Compound, Space group, Case, Theory, Remark, Result
CH2CHCHCO(ads) → CHCHCHCO(ads) + H(ads) on the Rh(211) surface, -, -, RPBE//rev-vdW-DF2, not checked against measurements, "reaction energy E_rxn, non-interacting separate adsorbates 0.11 eV"
low-density amorphous InGaZnO4 (5.24 g/cm³), -, "In atom (neighbours O at 2.07, 2.14, 2.16, 2.20, 2.28 and 2.60 Å; nearest metal Ga at 2.88 Å; 3.92 Å from the defect) at an O vacancy (charge +2; the missing O was bonded to 1 In, 1 Ga and 1 Zn; nearest metals Zn at 2.2 Å, Ga at 3.0 Å, Zn at 3.4 Å, In at 3.4 Å and Zn at 3.4 Å)", HSE06 ΔSCF on r2SCAN geometries, "not checked against measurements; a learned potential made the glass; the structure isn't a minimum in HSE06; includes a lasting rearrangement of the glass; without the cell's charged background, about 0.2 eV higher per unit of positive charge", indium 3d core-level binding energy minus its mean value in the film without defects 0.36 eV
"CHCHC_ads → C2H2_ads + C_ads on Mo2N(001) (β phase, Mo/N surface termination)", -, -, harmonic transition-state theory on optB88-vdW//rev-vdW-DF2, the same calculation in rev-vdW-DF2 missed its lab check on barriers; the surface itself rearranges, "log10 k_fwd (s⁻¹) at 200 °C 5.3; log10 k_fwd (s⁻¹) at 300 °C 6.6; log10 k_fwd (s⁻¹) at 400 °C 7.5; log10 kb (s⁻¹ per site, unit coverages) at 300 °C -2.7"
NH2NH adsorbed on Ru(0001) precovered with 9.8 F per nm², -, 1.02 nm² cell, rev-vdW-DF2, -, shortest N–Ru bond length between adsorbate and surface 2.07 Å; N–H bond distance in the adsorbate 1.04 Å; d(N–N) in the adsorbate 1.43 Å
the reaction PH2* → PH* + H* on Ru/Si-terminated CsCl-type RuSi(110), -, -, harmonic transition-state theory on optB88-vdW//rev-vdW-DF2, the same calculation in rev-vdW-DF2 missed its lab check on barriers, "log10 k_fwd (s⁻¹) at 200 °C 5.3; log10 k_fwd (s⁻¹) at 300 °C 6.6; log10 k_fwd (s⁻¹) at 400 °C 7.6; log10 kb (s⁻¹ per site, unit coverages) at 300 °C 8.3"
beta-gallium sesquioxide, C2/m, "carbon-nitrogen pair (C_O–N_O), in its lowest form at each charge", DFT-HSE06, not checked against measurements, "Ω_rel for q = -1 with EF at the valence-band maximum 5.9 Å^3; relaxation volume in charge state -1 with the Fermi level at the conduction band minimum -1.5 Å^3; linear strain dependence of the formation energy under in-plane biaxial tension on (001), defect charge -1, Fermi level pinned at the valence band edge -249 meV/%; strain sensitivity of the charged-state formation energy at the VBM, q = -1, uniaxial tensile stress along [100], signed per unit tensile strain -76 meV/%"
"SnCl4/α-quartz SiO2(0001), geminal silanol density 9.7 nm⁻²", -, "coverage 0.70 per nm², intact", r2SCAN+rVV10, this method missed its lab check, E_ads (negative for stable adsorption) -0.65 eV
amorphous oxide with a metal composition of In:Ga:Zn = 1:3:2, -, "O atom (bonded to 2 In and 2 Ga; 3.56 Å from the defect) at interstitial H (charge +1; as a hydroxyl; nearest metals Ga at 2.5 Å, Zn at 2.7 Å, In at 2.8 Å, Ga at 3.4 Å and Ga at 3.4 Å)", DFT-r2SCAN, "not checked against measurements; a learned potential made the glass; without the cell's charged background, about 0.2 eV higher per unit of positive charge; with the core hole its sign may differ", "initial-state contribution to the O 1s binding energy shift from the average over O atoms in the defect-free film 0.08 eV; O 1s binding energy shift in the initial-state approximation, relative to the same atom without the defect -0.39 eV"